DFT results

Calculations on one CO2 molecule in amorphous SiOCN (hydrogen content 11 at.%, cell composition Si$_{40}$O$_{40}$N$_{18}$C$_{10}$H$_{14}$) (at one cell's bottleneck, in a ring of 11 Si, 1 C, 3 N and 7 O atoms, centred 2.17 Å from the nearest atom of the undisturbed glass, closest contact C to H 2.32 Å) with transition-state theory on r²SCAN+rVV10 (remark: not checked against measurements; the glass is a bond-switching model; for the intact gas, which may also react with the glass; uncertain by an order of magnitude or more; a real film may be far more permeable) yield a log₁₀[P/(mol m⁻¹ s⁻¹ Pa⁻¹)] (that cell, dilute gas, 200 °C) of -15.5 and a log₁₀[P/(mol m⁻¹ s⁻¹ Pa⁻¹)] (that cell, dilute gas, 400 °C) of -15.4.

With transition-state theory on r²SCAN+rVV10, we obtain for one Ne atom in FSG (SiOF) with 7 at.% F (modeled as Si$_{36}$F$_8$O$_{68}$) (remark: not checked against measurements; the glass is a bond-switching model; uncertain by an order of magnitude or more; a real film may be far more permeable; in some cells the top is approximate, as no saddle converged) a log10 P (P in mol m⁻¹ s⁻¹ Pa⁻¹, dilute gas, 25 °C, median of 5 cells) of -16.6, a log10 P (P in mol m⁻¹ s⁻¹ Pa⁻¹, dilute gas, 200 °C, median of 5 cells) of -15.5, a log10 P (P in mol m⁻¹ s⁻¹ Pa⁻¹, dilute gas, 400 °C, median of 5 cells) of -14.9 and a log10 P (P in mol m⁻¹ s⁻¹ Pa⁻¹, dilute gas, 900 °C, median of 5 cells) of -14.2.

With transition-state theory on PBE0-D3(BJ) on r²SCAN+rVV10 geometries, we obtain for one NH3 molecule in a-SiO$_2$ with OH:Si = 1:6 (Si$_{36}$O$_{75}$H$_6$ cell) (remark: not checked against measurements; the glass is a bond-switching model; uncertain by an order of magnitude or more; a real film may be far more permeable; in some cells what the saddle joins is unconfirmed, or the barrier is only a lower bound for its path, or a lower path may be missing, or one of the path's saddles is unconfirmed, so the barrier may be too low) a log10 P (P in mol m⁻¹ s⁻¹ Pa⁻¹, dilute gas, 200 °C, median of 5 cells) of -20.2 and a log10 P (P in mol m⁻¹ s⁻¹ Pa⁻¹, dilute gas, 400 °C, median of 5 cells) of -19.0.

With transition-state theory on r²SCAN on r²SCAN+rVV10 geometries, we obtain for one CO2 molecule in amorphous SiC:H with a hydrogen content of 42 at.% (simulation cell Si$_{40}$C$_{44}$H$_{60}$) (remark: not checked against measurements; the glass is a bond-switching model; for the intact gas, which may also react with the glass; uncertain by an order of magnitude or more; a real film may be far more permeable; in some cells the barrier is only a lower bound for its path) a log10 P (P in mol m⁻¹ s⁻¹ Pa⁻¹, dilute gas, 25 °C, median of 5 cells) of -52.0, a log10 P (P in mol m⁻¹ s⁻¹ Pa⁻¹, dilute gas, 200 °C, median of 5 cells) of -38.7 and a log10 P (P in mol m⁻¹ s⁻¹ Pa⁻¹, dilute gas, 400 °C, median of 5 cells) of -31.9.

Calculations on one H2 molecule in amorphous Al3O3N with transition-state theory on rev-vdW-DF2 on r²SCAN+rVV10 geometries (remark: not checked against measurements; a learned potential made the glass; for the intact gas, which may also react with the glass; uncertain by an order of magnitude or more; a real film may be far more permeable) yield a log10 P (P in mol m⁻¹ s⁻¹ Pa⁻¹, dilute gas, 25 °C, median of 5 cells) of -53.5, a log10 P (P in mol m⁻¹ s⁻¹ Pa⁻¹, dilute gas, 200 °C, median of 5 cells) of -38.9 and a log10 P (P in mol m⁻¹ s⁻¹ Pa⁻¹, dilute gas, 400 °C, median of 5 cells) of -31.4.

With transition-state theory on r²SCAN+rVV10, we obtain for one N2 molecule in organosilicate glass (SiCOH) with two methyl groups to three Si (modelled as Si27C18O45H54) (at one cell's bottleneck, centred 1.83 Å from the nearest atom of the undisturbed glass, closest contact N to H 2.52 Å) (remark: not checked against measurements; the glass is a bond-switching model; one of the path's saddles is unconfirmed, so the barrier may be too low; the top is approximate, as no saddle converged; uncertain by an order of magnitude or more; a real film may be far more permeable) a log₁₀[P/(mol m⁻¹ s⁻¹ Pa⁻¹)] (that cell, dilute gas, 25 °C) of -18.9, a log₁₀[P/(mol m⁻¹ s⁻¹ Pa⁻¹)] (that cell, dilute gas, 200 °C) of -17.0 and a log₁₀[P/(mol m⁻¹ s⁻¹ Pa⁻¹)] (that cell, dilute gas, 400 °C) of -16.0.

Calculations on one He atom in hydrogenated amorphous SiCN with 39 atomic percent hydrogen (simulated as Si$_{36}$N$_{22}$C$_{28}$H$_{54}$) with transition-state theory on rev-vdW-DF2 on r²SCAN+rVV10 geometries (remark: not checked against measurements; the glass is a bond-switching model; uncertain by an order of magnitude or more; a real film may be far more permeable) yield a log10 P (P in mol m⁻¹ s⁻¹ Pa⁻¹, dilute gas, 25 °C, median of 5 cells) of -15.4, a log10 P (P in mol m⁻¹ s⁻¹ Pa⁻¹, dilute gas, 200 °C, median of 5 cells) of -14.4 and a log10 P (P in mol m⁻¹ s⁻¹ Pa⁻¹, dilute gas, 400 °C, median of 5 cells) of -13.9.

With transition-state theory on r²SCAN on r²SCAN+rVV10 geometries, we obtain for one H2O molecule in H$_{12}$Si$_{108}$ model of a-Si:H with 10% H (remark: not checked against measurements; a learned potential made the glass; for the intact gas, which may also react with the glass; uncertain by an order of magnitude or more; a real film may be far more permeable; in some cells the gas is partly an ion, which semilocal DFT favours, or a lower path may be missing, or what the saddle joins is unconfirmed, or one of the path's saddles is unconfirmed, so the barrier may be too low) a log10 P (P in mol m⁻¹ s⁻¹ Pa⁻¹, dilute gas, 200 °C, median of 5 cells) of -45.9 and a log10 P (P in mol m⁻¹ s⁻¹ Pa⁻¹, dilute gas, 400 °C, median of 5 cells) of -36.9.

Calculations on one Xe atom in amorphous Si4O5N2 (at one cell's bottleneck, in a ring of 6 Si, 3 N and 3 O atoms, centred 1.94 Å from the nearest atom of the undisturbed glass, closest contact Xe to Si 2.79 Å) with transition-state theory on r²SCAN+rVV10 (remark: not checked against measurements; a learned potential made the glass; uncertain by an order of magnitude or more; a real film may be far more permeable) yield a log₁₀[P/(mol m⁻¹ s⁻¹ Pa⁻¹)] (that cell, dilute gas, 25 °C) of -82.9, a log₁₀[P/(mol m⁻¹ s⁻¹ Pa⁻¹)] (that cell, dilute gas, 200 °C) of -57.6, a log₁₀[P/(mol m⁻¹ s⁻¹ Pa⁻¹)] (that cell, dilute gas, 400 °C) of -44.8 and a log₁₀[P/(mol m⁻¹ s⁻¹ Pa⁻¹)] (that cell, dilute gas, 900 °C) of -31.8.

With transition-state theory on r²SCAN on r²SCAN+rVV10 geometries, we obtain for one Kr atom in a-BN with sp² hybridization (remark: not checked against measurements; the glass is a bond-switching model; uncertain by an order of magnitude or more; a real film may be far more permeable) a log10 P (P in mol m⁻¹ s⁻¹ Pa⁻¹, dilute gas, 25 °C, median of 5 cells) of -100.7, a log10 P (P in mol m⁻¹ s⁻¹ Pa⁻¹, dilute gas, 200 °C, median of 5 cells) of -68.9 and a log10 P (P in mol m⁻¹ s⁻¹ Pa⁻¹, dilute gas, 400 °C, median of 5 cells) of -52.7.

With transition-state theory on r²SCAN+rVV10, we obtain for one H2 molecule in amorphous SiBCN (hydrogen content 8 at.%, cell composition Si$_{28}$B$_{24}$N$_{54}$C$_8$H$_{10}$) (at one cell's bottleneck, in a ring of 8 Si, 3 B and 11 N atoms, centred 1.91 Å from the nearest atom of the undisturbed glass, closest contact H to H 1.86 Å) (remark: not checked against measurements; the glass is a bond-switching model; for the intact gas, which may also react with the glass; uncertain by an order of magnitude or more; a real film may be far more permeable) a log₁₀[P/(mol m⁻¹ s⁻¹ Pa⁻¹)] (that cell, dilute gas, 25 °C) of -20.2, a log₁₀[P/(mol m⁻¹ s⁻¹ Pa⁻¹)] (that cell, dilute gas, 200 °C) of -17.7 and a log₁₀[P/(mol m⁻¹ s⁻¹ Pa⁻¹)] (that cell, dilute gas, 400 °C) of -16.3.

Calculations on one Ar atom in a-SiO$_2$ (normal density, bond-switching model) (at one cell's bottleneck, in a ring of 12 Si and 12 O atoms, centred 2.53 Å from the nearest atom of the undisturbed glass, closest contact Ar to O 2.74 Å) with transition-state theory on r²SCAN+rVV10 (remark: this method missed its lab check on average over such films; the glass is a bond-switching model; uncertain by an order of magnitude or more; this model of silica is too open, and so too permeable) yield a log₁₀[P/(mol m⁻¹ s⁻¹ Pa⁻¹)] (that cell, dilute gas, 25 °C) of -20.4, a log₁₀[P/(mol m⁻¹ s⁻¹ Pa⁻¹)] (that cell, dilute gas, 200 °C) of -18.0, a log₁₀[P/(mol m⁻¹ s⁻¹ Pa⁻¹)] (that cell, dilute gas, 400 °C) of -16.8 and a log₁₀[P/(mol m⁻¹ s⁻¹ Pa⁻¹)] (that cell, dilute gas, 900 °C) of -15.5.

With transition-state theory on PBE0-D3(BJ) on r²SCAN+rVV10 geometries, we obtain for one He atom in Ga$_2$O$_3$ (amorphous) (remark: not checked against measurements; a learned potential made the glass; uncertain by an order of magnitude or more; a real film may be far more permeable) a log10 P (P in mol m⁻¹ s⁻¹ Pa⁻¹, dilute gas, 25 °C, median of 5 cells) of -39.0, a log10 P (P in mol m⁻¹ s⁻¹ Pa⁻¹, dilute gas, 200 °C, median of 5 cells) of -29.5 and a log10 P (P in mol m⁻¹ s⁻¹ Pa⁻¹, dilute gas, 400 °C, median of 5 cells) of -24.7.

With transition-state theory on r²SCAN+rVV10, we obtain for one H2 molecule in x = 1.5 composition of a-SiOₓ modeled by Si$_{44}$O$_{66}$ (at one cell's bottleneck, in a ring of 8 Si and 6 O atoms, centred 2.05 Å from the nearest atom of the undisturbed glass, closest contact H to O 2.05 Å) (remark: not checked against measurements; the glass is a bond-switching model; uncertain by an order of magnitude or more; a real film may be far more permeable) a log₁₀[P/(mol m⁻¹ s⁻¹ Pa⁻¹)] (that cell, dilute gas, 25 °C) of -23.3, a log₁₀[P/(mol m⁻¹ s⁻¹ Pa⁻¹)] (that cell, dilute gas, 200 °C) of -19.6, a log₁₀[P/(mol m⁻¹ s⁻¹ Pa⁻¹)] (that cell, dilute gas, 400 °C) of -17.7 and a log₁₀[P/(mol m⁻¹ s⁻¹ Pa⁻¹)] (that cell, dilute gas, 900 °C) of -15.7.

Calculations on one NH3 molecule in a-C:H with 36 at.% H (modeled as C$_{96}$H$_{54}$) with transition-state theory on r²SCAN+rVV10 (remark: not checked against measurements; the glass is a bond-switching model; for the intact gas, which may also react with the glass; uncertain by an order of magnitude or more; a real film may be far more permeable) yield a log10 P (P in mol m⁻¹ s⁻¹ Pa⁻¹, dilute gas, 200 °C, median of 5 cells) of -32.8 and a log10 P (P in mol m⁻¹ s⁻¹ Pa⁻¹, dilute gas, 400 °C, median of 5 cells) of -27.6.

Calculations on one HF molecule in low-k organosilicate glass (SiCOH) with a 1:3 CH3:Si ratio (Si$_{30}$C$_{10}$O$_{55}$H$_{30}$ supercell) (at one cell's bottleneck, in a ring of 10 Si and 10 O atoms, centred 2.62 Å from the nearest atom of the undisturbed glass, closest contact H to H 2.14 Å) with transition-state theory on r²SCAN+rVV10 (remark: not checked against measurements; the glass is a bond-switching model; uncertain by an order of magnitude or more; a real film may be far more permeable) yield a log₁₀[P/(mol m⁻¹ s⁻¹ Pa⁻¹)] (that cell, dilute gas, 200 °C) of -11.1 and a log₁₀[P/(mol m⁻¹ s⁻¹ Pa⁻¹)] (that cell, dilute gas, 400 °C) of -11.6.

With transition-state theory on r²SCAN+rVV10, we obtain for one H2O molecule in x = 1.75 composition of a-SiOₓ modeled by Si$_{40}$O$_{70}$ (at one cell's bottleneck, in a ring of 7 Si and 6 O atoms, centred 2.37 Å from the nearest atom of the undisturbed glass, closest contact H to O 1.94 Å) (remark: not checked against measurements; the glass is a bond-switching model; may hold only below about 10^3 Pa; uncertain by an order of magnitude or more; a real film may be far more permeable) a log₁₀[P/(mol m⁻¹ s⁻¹ Pa⁻¹)] (that cell, dilute gas, 25 °C) of -15.5.

With transition-state theory on r²SCAN+rVV10, we obtain for one H2 molecule in ZrO$_2$ (amorphous) (at one cell's bottleneck, in a ring of 4 Zr and 4 O atoms, centred 0.64 Å from the nearest atom of the undisturbed glass, closest contact H to O 1.90 Å) (remark: not checked against measurements; a learned potential made the glass; bonds of the glass change; for the intact gas, which may also react with the glass; uncertain by an order of magnitude or more; a real film may be far more permeable) a log₁₀[P/(mol m⁻¹ s⁻¹ Pa⁻¹)] (that cell, dilute gas, 25 °C) of -47.4, a log₁₀[P/(mol m⁻¹ s⁻¹ Pa⁻¹)] (that cell, dilute gas, 200 °C) of -35.0 and a log₁₀[P/(mol m⁻¹ s⁻¹ Pa⁻¹)] (that cell, dilute gas, 400 °C) of -28.7.

With transition-state theory on r²SCAN+rVV10, we obtain for one NO molecule in BPSG with an atomic ratio B:P:Si = 3:2:14 (modeled as Si$_{28}$B$_6$P$_4$O$_{75}$) (at one cell's bottleneck, in a ring of 7 Si, 1 B, 3 P and 11 O atoms, centred 2.27 Å from the nearest atom of the undisturbed glass, closest contact O to O 2.57 Å) (remark: not checked against measurements; the glass is a bond-switching model; the search can miss sites where the gas takes an electron or reacts; uncertain by an order of magnitude or more; a real film may be far more permeable) a log₁₀[P/(mol m⁻¹ s⁻¹ Pa⁻¹)] (that cell, dilute gas, 25 °C) of -20.0, a log₁₀[P/(mol m⁻¹ s⁻¹ Pa⁻¹)] (that cell, dilute gas, 200 °C) of -18.2, a log₁₀[P/(mol m⁻¹ s⁻¹ Pa⁻¹)] (that cell, dilute gas, 400 °C) of -17.1 and a log₁₀[P/(mol m⁻¹ s⁻¹ Pa⁻¹)] (that cell, dilute gas, 900 °C) of -16.0.

Calculations on one CO molecule in PSG with a cation fraction P/(P + Si) of 1/9 (model Si$_{32}$P$_4$O$_{74}$) (at one cell's bottleneck, centred 2.21 Å from the nearest atom of the undisturbed glass, closest contact O to O 2.53 Å) with transition-state theory on r²SCAN+rVV10 (remark: not checked against measurements; the glass is a bond-switching model; uncertain by an order of magnitude or more; a real film may be far more permeable) yield a log₁₀[P/(mol m⁻¹ s⁻¹ Pa⁻¹)] (that cell, dilute gas, 25 °C) of -28.4, a log₁₀[P/(mol m⁻¹ s⁻¹ Pa⁻¹)] (that cell, dilute gas, 200 °C) of -23.6, a log₁₀[P/(mol m⁻¹ s⁻¹ Pa⁻¹)] (that cell, dilute gas, 400 °C) of -21.1 and a log₁₀[P/(mol m⁻¹ s⁻¹ Pa⁻¹)] (that cell, dilute gas, 900 °C) of -18.5.

Calculations on one Ar atom in hydrogen-free a-SiOC containing 9 at.% carbon (Si$_{42}$C$_{10}$O$_{64}$ cell) with transition-state theory on r²SCAN+rVV10 (remark: not checked against measurements; the glass is a bond-switching model; may hold only below about 10^5 Pa; uncertain by an order of magnitude or more; a real film may be far more permeable; in some cells the top is approximate, as no saddle converged) yield a log10 P (P in mol m⁻¹ s⁻¹ Pa⁻¹, dilute gas, 25 °C, median of 5 cells) of -29.7.

Calculations on one He atom in Si$_2$N$_2$O (amorphous) with transition-state theory on rev-vdW-DF2 on r²SCAN+rVV10 geometries (remark: not checked against measurements; a learned potential made the glass; uncertain by an order of magnitude or more; a real film may be far more permeable) yield a log10 P (P in mol m⁻¹ s⁻¹ Pa⁻¹, dilute gas, 25 °C, median of 5 cells) of -30.6, a log10 P (P in mol m⁻¹ s⁻¹ Pa⁻¹, dilute gas, 200 °C, median of 5 cells) of -24.2, a log10 P (P in mol m⁻¹ s⁻¹ Pa⁻¹, dilute gas, 400 °C, median of 5 cells) of -20.9 and a log10 P (P in mol m⁻¹ s⁻¹ Pa⁻¹, dilute gas, 900 °C, median of 5 cells) of -17.6.

With transition-state theory on r²SCAN+rVV10, we obtain for one N2 molecule in Si$_{22}$C$_{22}$O$_{33}$H$_{66}$ supercell representing low-k OSG (SiCOH) with one terminal methyl per Si (at one cell's bottleneck, centred 1.81 Å from the nearest atom of the undisturbed glass, closest contact N to H 2.46 Å) (remark: not checked against measurements; the glass is a bond-switching model; one of the path's saddles is unconfirmed, so the barrier may be too low; uncertain by an order of magnitude or more; a real film may be far more permeable) a log₁₀[P/(mol m⁻¹ s⁻¹ Pa⁻¹)] (that cell, dilute gas, 25 °C) of -18.3, a log₁₀[P/(mol m⁻¹ s⁻¹ Pa⁻¹)] (that cell, dilute gas, 200 °C) of -16.9 and a log₁₀[P/(mol m⁻¹ s⁻¹ Pa⁻¹)] (that cell, dilute gas, 400 °C) of -16.1.

Calculations on one Ar atom in Al$_2$SiO$_5$ (amorphous) (at one cell's bottleneck, in a ring of 5 Al, 2 Si and 7 O atoms, centred 1.48 Å from the nearest atom of the undisturbed glass, closest contact Ar to O 2.46 Å) with transition-state theory on r²SCAN+rVV10 (remark: not checked against measurements; a learned potential made the glass; bonds of the glass change; uncertain by an order of magnitude or more; a real film may be far more permeable) yield a log₁₀[P/(mol m⁻¹ s⁻¹ Pa⁻¹)] (that cell, dilute gas, 25 °C) of -57.5, a log₁₀[P/(mol m⁻¹ s⁻¹ Pa⁻¹)] (that cell, dilute gas, 200 °C) of -41.5, a log₁₀[P/(mol m⁻¹ s⁻¹ Pa⁻¹)] (that cell, dilute gas, 400 °C) of -33.4 and a log₁₀[P/(mol m⁻¹ s⁻¹ Pa⁻¹)] (that cell, dilute gas, 900 °C) of -25.2.